{"compound": "interstitial O₂ in amorphous In-Zn-O (In:Zn = 2:1)", "system": "at a site beside a void where it rests at charge 0 as a triplet O2 molecule, with O bonded to Zn at 2.20 Å, and O bonded to Zn at 2.22 Å", "method": "HSE06 (relaxed in HSE06)", "remark": "a learned potential made the glass; not checked against measurements, and a related check on crystals missed; one site in one model; includes a lasting rearrangement of the glass", "effective electron–electron correlation energy U [eV]": 0.22}
{"compound": "bare Mo(110) versus hydroxylated monoclinic ZrO₂(1̄11), with 4.5 bridging OH per nm²", "system": "initial uptake of Mo(CO)6 with no inhibitor, precursor at 10 Pa", "method": "transition-state theory on r2SCAN+rVV10 (no better than guessing on published processes)", "remark": "this method missed its lab check on sticking probabilities; first steps on ideal surfaces, not a film's selectivity; the limits are for a further step that takes 1 s or no time; this approach missed its lab check on selectivity; uptake on Mo(110) may be too high", "lower limit of log10 r_uptake(Mo(110)) − log10 r_uptake(ZrO₂) at 150 °C": 6.6, "lower limit of log10 r_uptake(Mo(110)) − log10 r_uptake(ZrO₂) at 250 °C": 6.2, "lower limit of log10 r_uptake(Mo(110)) − log10 r_uptake(ZrO₂) at 350 °C": 5.9, "log10(uptake rate on Mo(110) / uptake rate on ZrO₂) at 150 °C, upper limit": 9.2, "log10(uptake rate on Mo(110) / uptake rate on ZrO₂) at 250 °C, upper limit": 8.3, "log10(uptake rate on Mo(110) / uptake rate on ZrO₂) at 350 °C, upper limit": 7.7}
{"compound": "gaseous BHF⁺", "system": "singlet, cation of: fluorohydridoboron", "method": "ωB97X-D3(BJ)", "Hirshfeld charge q(B) [e]": 0.80, "Hirshfeld charge q(H) [e]": 0.13, "Hirshfeld charge q(F) [e]": 0.08}
{"compound": "the gas-phase reaction V(SH)4 → V(SH)3 + SH", "method": "PBE0-D3(BJ)", "remark": "not checked against measurements", "bond dissociation enthalpy at 298 K [kJ/mol]": 251.5, "reaction entropy change at 298 K, 1 bar [J/(mol K)]": 171}